Computed values

Formula; System; Method; Remark; Barrier to hop into a neighbouring W vacancy [eV]
P-for-W substitution in amorphous W₆₄B₂₀N₁₆; avg. over sites; r²SCAN; "not checked against measurements; a learned potential made the glass; some hops don't start from their lowest state; sites were chosen for an easy hop of the host's atom"; 0.43